According to MACE-MPA-0 (machine-learned potential), a (0001)-oriented surface of Ru3Ga intermetallic (space group No. 194) (film thickness 10.8 Å) has a surface energy of 1.99 J m-2.

At the DFT-PBE level, a (100)-oriented surface of IrSbTe (space group No. 29) (film thickness 16.0 Å) (remark: doubtful: it includes the strain energy of another functional's geometry) shows a surface energy of 0.99 J m-2.

According to DFT-PBE, the (10-10) surface of Co2Cu (space group P-3m1) (10.7 Å film) (remark: doubtful: it includes the strain energy of another functional's geometry) has a surface energy of 2.60 J m-2.

According to DFT-PBEsol, a (001)-oriented surface of orthorhombic LuLaO3 (film thickness 11.6 Å) has a surface energy of 1.21 J m-2.